Simulation summary

Formula  Case  Method  Remark  Result
ZnTe  migration of the Ga_Zn–V_Zn pair, q=-1  r2SCAN  this method missed its lab check  migration energy for three-dimensional diffusion 1.64 eV
corundum Al₂O₃  diffusion of interstitial W, q=+2, unpaired electrons: 2  HSE06  1 of the search's elastic bands or relaxations gave no result, which could hide a lower path  migration energy along [0 0 1] 3.82 eV
polar orthorhombic HfO₂  diffusion of interstitial Be, q=+2  HSE06  this method missed its lab check  migration energy along the [0 0 1] direction 0.87 eV